formula	space group	theory	result	lab value
GeO$_6$Se$_2$	P2$_1$/c	r2SCAN	ρ$_{calc}$ 4.25 g/cm³; decomposition energy ΔE$_d$ (compound minus competing phases) -49 meV per atom; cohesive energy 3.99 eV atom⁻¹	density 4.336 g/cm³ (α, monoclinic, single crystal, X-ray density from lattice parameters)
Co$_4$GaMn$_3$	P4/mmm	r2SCAN	ρ$_{calc}$ 8.54 g/cm³; decomposition energy ΔE$_d$ (compound minus competing phases) 45 meV per atom; cohesive energy 4.09 eV atom⁻¹; Fermi-level density of states 0.67 per eV per atom	-
As$_2$Co$_2$O$_8$Sr	P-1	r2SCAN+U	ρ$_{calc}$ 4.81 g/cm³; decomposition energy ΔE$_d$ (compound minus competing phases) -10 meV per atom	-
BaTb$_2$Te$_4$	Pnma	r2SCAN	ρ$_{calc}$ 6.34 g/cm³; decomposition energy ΔE$_d$ (compound minus competing phases) -31 meV per atom	-